At the PBEsol level, a thin (100)-oriented layer of Ir₂CoNi (thickness: approx. 7 Å) shows a unit-cell edge length a of 3.610 angstrom, a lattice parameter b of 7.463 angstrom, an average nearest-neighbor distance of 2.499 angstrom and a vertical height h between the lowest and highest atoms of 5.354 angstrom.

According to HSE12, calcium ruthenium trioxide (space group R-3c) (remark: doubtful) has a maximum site-projected spin moment of 1.351 Bohr magnetons.

At the LDA level, HfTi₂SiO₈(100) surface (space group Imm2) (t_film = 9.6 Å) shows a VBM depth below vacuum of 7.64 eV.

In the lab, MnAl2O4 (Fd-3m) shows an ordered moment of 3.91 μB (cubic, for Mn, 4.2 K). At the PBEsol+U+SOC level, galaxite (manganese aluminate) (remark: not the ground state) shows a maximum site-projected spin moment of 4.610 Bohr magnetons and a max. abs. orbital moment on a single atom of 0.001 Bohr magnetons.

At the WC level, a thin (0001)-oriented layer of VSn₂ (thickness: approx. 7 Å) shows a net spin moment of 0.78 μ_B/atom.

According to r2SCAN+D3(BJ), a sheet of Li2TeI6 (space group R-3) (2 layers) has an energy of cleavage of 0.21 J/m2.

According to PET-OMAD-S (machine-learned potential), the (001) surface of Hf2Sn (space group I4/mmm) (14.4 Å film) has a surface energy σ of 2.44 J/m2.

At the r2SCAN level, Ti5ZnSb2 (space group I4/mcm) shows a density of states within about 0.4 eV of the Fermi energy of 0.896 states/eV per atom.

According to r2SCAN, the neutral Se vacancy in TlCuMnSe₂ (space group I-4m2) (vs. pure elements, 25 atoms/cell) (remark: not the ground state) has a formation energy E_f of 3.14 eV.

At the r2SCAN+D3(BJ) level, the neutral Te vacancy (next to 3 Mg and 1 Zn) in MgCdZn₂Te₄ (space group R3m) (vs. pure elements, 32 atoms/cell) (remark: doubtful: it includes the strain energy of another functional's geometry) shows a formation energy E_f of 3.98 eV.

According to rev-vdW-DF2, NaCN4H3O (space group Pmma) has a CBM effective mass of 2.33 m_0.

According to HSE06, Mg₆Te₅Se (space group C2/m) has an E_form of -1.03 eV per atom.